Simulation summary

Calculations on the (010) surface of Ba2ZnAs2 (space group Ibam) (Ba termination above As) with r2SCAN+rVV10 yield an outer atoms move out from slab middle (Ba) of -0.03 Å.
Calculations on the (0001) surface of UPdSn (space group P6_3/mmc) (half a layer of U termination above PdSn) with r2SCAN meta-GGA yield an outer atoms move out from slab middle (U) of -0.04 Å.
With r2SCAN meta-GGA, we obtain for the (112) surface of SrMgAu2Ga (space group I-4m2) (ending in Au over SrMgGa) an outer atoms move out from slab middle (Au) of -0.33 Å.
With r2SCAN meta-GGA, we obtain for the (0001) surface of NiNb3S6 (space group P6_322) (half a layer of Ni termination above 3 S) an outer atoms move out from slab middle (Ni) of -0.46 Å.
With r2SCAN meta-GGA, we obtain for the (110) surface of Mg3BN3 (space group P4/mmm) (Mg3BN3 termination above Mg3BN3) an outer atoms move out from slab middle (Mg) of -0.03 Å, an outer atoms move out from slab middle (N) of 0.01 Å and an outer atoms move out from slab middle (B) of 0.06 Å.
Calculations on the (10-11) surface of Zr6N (space group P-31m) (Zr termination above Zr, Zr and N) with r2SCAN meta-GGA yield an outer atoms move out from slab middle (Zr) of -0.30 Å.
With r2SCAN meta-GGA, we obtain for the (112) surface of ordered Hf0.875Zr0.125O2 (space group I-4m2) (half a layer of O termination above half a layer of Hf, half a layer of O and 4 O) an outer atoms move out from slab middle (O) of -0.19 Å.
With r2SCAN+rVV10, we obtain for the (110) surface of Pb3SnTe4 (space group Pm-3m) (ending in half a plane of Pb2Te2 over PbSnTe2) an outer atoms move out from slab middle (Pb) of -0.29 Å and an outer atoms move out from slab middle (Te) of -0.08 Å.
With r2SCAN+U, we obtain for the (100) surface of Ba2VO(PO4)2 (space group C2/c) (O termination above O and Ba) an outer atoms move out from slab middle (O) of 0.01 Å.
With r2SCAN meta-GGA, we obtain for the (100) surface of Cs4B9S9 (space group P-1) (ending in Cs3S over S) an outer atoms move out from slab middle (S) of -0.16 Å.
With r2SCAN meta-GGA, we obtain for the (10-10) surface of YScZn2Sn2 (space group P6_3/mmc) (0.5 Sc (out of YSc) termination above Zn (out of ZnSn), Sn (out of ZnSn), YSc0.5 (out of YSc) and ZnSn) an outer atoms move out from slab middle (Sc) of -0.42 Å.
With r2SCAN meta-GGA, we obtain for the (001) surface of Sr3Pd3Zn (space group Cmcm) (half a layer of Zn termination above Pd) an outer atoms move out from slab middle (Zn) of -0.33 Å.
With r2SCAN meta-GGA, we obtain for the (100) surface of Ho3Ag4Sn4 (space group Immm) (Ho3Ag4Sn4 termination above Ho3Ag4Sn4) an outer atoms move out from slab middle (Ag) of -0.06 Å and an outer atoms move out from slab middle (Ho) of -0.23 Å.
With r2SCAN meta-GGA, we obtain for the (001) surface of Sc4TiN4 (space group I4/m) (Sc4TiN4 termination above Sc4TiN4) an outer atoms move out from slab middle (Sc) of -0.04 Å, an outer atoms move out from slab middle (N) of 0.00 Å and an outer atoms move out from slab middle (Ti) of 0.02 Å.
Calculations on the (001) surface of alpha-PdBi2 (space group C2/m) (ending in Bi over Bi and Pd) with r2SCAN meta-GGA yield an outer atoms move out from slab middle (Bi) of -0.12 Å.
Calculations on the (11-1) surface of LaTaO4 (space group C2/c) (ending in O over La) with r2SCAN meta-GGA yield an outer atoms move out from slab middle (O) of 0.00 Å.